## ZrPtIn2 [Cmcm]
r2SCAN results
5p orbital population per In atom (occupied states): 2.3
occupied In 5p band center relative to the Fermi level: -3.68 eV

## Au3MnZn4 [I4/mmm]
r2SCAN results
volume: 15.4 Å^3/atom

## AmCsLiO3 [Cmcm]
r2SCAN results
magnitude of the Li quadrupole coupling constant: 0.141 MHz
highest Li NQR frequency: 0.075 MHz

## BiMgO6Pu [P-31c]
r2SCAN results
electron density-of-states effective mass: 2.0 m0
NC (300 K): 7.1e+19 cm^-3
CB1–CB2 separation within the CBM spin channel: 0.10 eV
effective mass (holes): 2.1 m0
valence band DOS mass: 4.2 m0
valence band effective density of states Nv at 300 K: 2.1e+20 cm^-3

## SbSn2Ti8 [C2/m]
r2SCAN results
volume: 18.3 Å^3/atom

## Fe3Pd2Pt [Cmmm]
r2SCAN results
avg. Im ε_inter for λ from 800 to 2500 nm: 18

## C4H6MnO6 [P212121]
r2SCAN+U+rVV10 results
c-axis electron effective mass: 7.0 m0
electron effective mass along a: 19 m0

## AsO6PtZn [P-31c]
r2SCAN results
volume: 10.5 Å^3/atom